Computed values

LaScPt [P4/nmm], (103) surface; r2SCAN+rVV10; γ_surf 1.32 J/m^2
Cu2CdSnSe2S2 [C2], interstitial H; the study of a defect (r2SCAN, against HSE06's band edges); defect formation energy at mid-gap under the most favorable growth conditions 1.32 eV
In2HfF6 [P-3m1]; DFT (r2SCAN); V/N 21.1 A^3/atom
ordered Hf0.5Zr0.5Os [Fm-3m]; DFT (r2SCAN); bulk modulus B 229 GPa
W3O8 [Pbam]; r2SCAN+U+rVV10; modulus of rigidity 88 GPa; modulus of elasticity 231 GPa
Ti3AlC(100) [Pm-3m]; r2SCAN+rVV10; γ_surf 2.28 J/m^2
Ba(IO3)2·H2O [C2/c], (20-1) surface; r2SCAN+rVV10; electron affinity at the semilocal level 3.01 eV; IE (semilocal DFT) 7.18 eV
Mn3Si [Fm-3m], (110) surface; DFT (r2SCAN); E_ads(H) from r2SCAN -0.96 eV; E_ads(S) from r2SCAN -2.91 eV; r2SCAN adsorption energy of H relative to that of S 1.95 eV
CuGa3As2Se2 [P-4m2]; DFT (r2SCAN); ion-clamped dielectric constant (r²SCAN) 11.43
MgPtCd [P6_3/mmc]; DFT (r2SCAN); total magnetic moment per atom 0.00 μB/atom
UHfNb2C4 [P2/m]; DFT (r2SCAN); modulus of rigidity 155 GPa; modulus of elasticity 389 GPa
Sr7Mg16NiP16 [Cm]; r2SCANh; computed electronic band gap 1.19 eV
CoPtO2 [R-3m], (11-20) surface, no spin; DFT (r2SCAN); γ_surf 2.03 J/m^2
α-LiSiON; hybrid DFT (HSE06); computed electronic band gap 7.14 eV
ordered Sn0.5Ge0.5O2 [Cmmm], Cl interstitial; r2SCAN, against HSE06's band edges; donor transition level below the conduction band minimum 0.72 eV; deepest defect energy level (above the VBM or below the CBM, whichever is closer) 0.72 eV
Hg3In2Se6 [C2]; HSEsol; computed electronic band gap 0.94 eV
LaFeTeO6 [P-31c]; hybrid DFT (HSE06); V/N 13.5 A^3/atom
NaCu2S2 [P-3m1]; DFT (r2SCAN); modulus of rigidity 25 GPa; modulus of elasticity 66 GPa
ordered TlSe0.5S0.5 [Fmmm]; DFT (r2SCAN); computed electronic band gap 0.53 eV
VCrGeC [P-3m1]; DFT-PBEsol; total magnetic moment per atom 0.00 μB/atom
Y3RuGa3 [Cmcm]; DFT (r2SCAN); total magnetic moment per atom 0.00 μB/atom
Cu24Al7Bi [Imm2], dilute Bi dopant; DFT (r2SCAN); dopant solution energy 1.85 eV; dopant solution enthalpy ΔH_sol at the solid solubility limit 1.85 eV; volume change per dopant atom 14.4 Å³; Eb (solute–vacancy) 0.55 eV
Ti3ReTc2 [P4/mmm], (103) surface, slab: large; DFT (r2SCAN); E_ads(F) from r2SCAN -2.282 eV
AlAs (aluminium arsenide), (110) surface; DD-RSH-CAM, as a correction to r2SCAN; E_vac − E_CBM (DD-RSH-CAM) 3.61 eV; DD-RSH-CAM ionization potential of the most stable surface 5.86 eV [measured: AlAs (F-43m): electron affinity = 3.5 eV (300 K), ionisation energy = 6 eV]